Simulation summary

Calculations on the Li-Mg compound Li3Mg5 (P3m1, trigonal) (on the lattice of Li3Ag5) with WC yield an electronic DOS in a window of about ±0.2 eV centered on the Fermi energy of 0.368 states/eV per atom.

Calculations on TaNb2CN2 (Imm2) with r²SCAN yield an electronic DOS in a window of about ±0.2 eV centered on the Fermi energy of 0.295 states/eV per atom.

Calculations on the gold copper germanide AuCu3Ge4 (P2/m, monoclinic) with LDA yield an electronic DOS in a window of about ±0.2 eV centered on the Fermi energy of 0.343 states/eV per atom.

Calculations on TiTaGe2 (Pmm2) (+3.6% biaxial strain in the (001) plane) with PBE yield an electronic DOS in a window of about ±0.2 eV centered on the Fermi energy of 0.500 states/eV per atom and a ⟨vF⟩ of 5.687 10⁵ m/s.

With r²SCAN, we obtain for Sr2CoTeO6 (I4/m, tetragonal) (remark: doubtful: the run may have ended in a false, metastable or unconverged electronic or spin state) an electronic DOS in a window of about ±0.2 eV centered on the Fermi energy of 0.467 states/eV per atom and a spin polarisation in the vicinity of the Fermi level of -99.99 %.

Calculations on a two-dimensional crystal of ordered Zr0.5Ti0.5Se2 (+0.5% biaxial strain in its plane) with PBE (remark: doubtful) yield an electronic DOS in a window of about ±0.2 eV centered on the Fermi energy of 0.154 states/eV per atom.

With PBEsol, we obtain for the Na-Bi compound Na3Bi2 (C2/c, monoclinic) (-2.4% uniaxial strain along [100]) (remark: doubtful) an electronic DOS in a window of about ±0.2 eV centered on the Fermi energy of 0.293 states/eV per atom.

With rSCAN, we obtain for anti-NiAs-type NbN (+2% biaxial strain in the (0001) plane) an electronic DOS in a window of about ±0.2 eV centered on the Fermi energy of 0.212 states/eV per atom, a ⟨vF⟩ of 4.545 10⁵ m/s, a strain energy per atom of 18.55 meV/atom and an avg. in-plane stress (+ = tension) of 13.50 GPa.

Calculations on SiC (P63/mmc, hexagonal) with PBEsol yield an electronic DOS in a window of about ±0.2 eV centered on the Fermi energy of 0.117 states/eV per atom and a total energy with respect to the R3m structure of 708.0 meV/atom.

Calculations on BaSrHfNbO6 (F-43m, cubic) with PBE yield an electronic DOS in a window of about ±0.2 eV centered on the Fermi energy of 0.223 states/eV per atom.

Calculations on the tantalum telluride TaTe2 (P63/mmc, hexagonal) with r2SCAN+rVV10 yield an electronic DOS in a window of about ±0.2 eV centered on the Fermi energy of 0.844 states/eV per atom.

Calculations on InAlPBi (P3m1, trigonal) with rSCAN yield an electronic DOS in a window of about ±0.2 eV centered on the Fermi energy of 0.197 states/eV per atom and a ⟨vF⟩ of 3.378 10⁵ m/s.

With PBE, we obtain for the gold indium antimonide Au2In3Sb (R3m, rhombohedral) an electronic DOS in a window of about ±0.2 eV centered on the Fermi energy of 0.407 states/eV per atom.

With PBEsol, we obtain for the Ni-Fe compound NiFe (C2/m, monoclinic) (+1.6% uniaxial strain along [001]) an electronic DOS in a window of about ±0.2 eV centered on the Fermi energy of 0.887 states/eV per atom, a ⟨vF⟩ of 3.017 10⁵ m/s, a spin polarisation in the vicinity of the Fermi level of -60.84 % and a largest atomic spin magnetic moment of 2.609 μ_B. In the lab, unstrained Fe0.5Ni0.5 (alloy, Fm-3m) shows an ordered moment of 2.54 μB (single crystal, for Fe, 300 K, disordered, neutron scattering).

Calculations on TaMo (Pm-3m) (+1.5% biaxial strain in the (111) plane) with PBE yield an electronic DOS in a window of about ±0.2 eV centered on the Fermi energy of 0.652 states/eV per atom, a ⟨vF⟩ of 7.290 10⁵ m/s, a strain energy per atom of 6.551 meV/atom and an avg. in-plane stress (+ = tension) of 4.417 GPa.

Calculations on WMo (R3) (+1% uniaxial strain along [1-100], other dimensions held) with PBE yield an electronic DOS in a window of about ±0.2 eV centered on the Fermi energy of 0.424 states/eV per atom, a strain energy per atom of 1.637 meV/atom and a uniaxial normal stress (compression negative) of 4.163 GPa.